Computed values

According to DFT (r2SCAN), ZrInAl₂ (space group P4/mmm) has an electrons per atom (filled shells, Al 3p) of 2.0 and a band centre from the Fermi level (filled shells, Al 3p) of -4.05 eV.
At the r2SCAN+SOC level, C₁₁H₁₁BrN₂O₂ (space group P2₁) shows a valence spin splitting of 0.00 meV and a conduction spin splitting of 0.00 meV.
At the DFT (r2SCAN) level, Li₈ReO₆ (space group R3̄) shows an electron mass (in the ab plane) of 4.3 m_e and an electron mass (along c) of 22 m_e.
At the r2SCAN+rVV10 level, RbSbS₃ (space group P2₁) shows a formation energy of -0.66 eV per atom.
At the r2SCAN+rVV10 shifted to the HSE06 gap level, La₅GaSe₈ (space group I4̄) shows a refractive index at 589 nm (across c) of 3.36 and a refractive index at 589 nm (along c) of 3.26.
According to r2SCAN+rVV10 shifted to the HSE06 gap, C₁₉H₂₄N₄O₃ (space group P1) has an onset of direct absorption at 1 per μm of 4.30 eV, a calculated onset above band gap of 0.34 eV, an onset of direct absorption at 10 per μm of 4.33 eV, a direct absorption at 589 nm of 0.00 per μm and an efficiency of an ideal solar cell 0.5 μm thick by direct absorption of 0.0 %.
According to DFT (r2SCAN), Ag₇Zn₅In (space group Imm2) has an absorption of a small sphere in water (400 to 700 nm) of 10 μm²/μm³ and an absorption of a small sphere in water (700 to 1350 nm) of 2.5 μm²/μm³.
According to GW (G0W0 from r2SCAN), Y₃CuGeS₇ (space group P6₃) has a quasiparticle weight at valence top of 0.74 and a quasiparticle weight at conduction bottom of 0.79.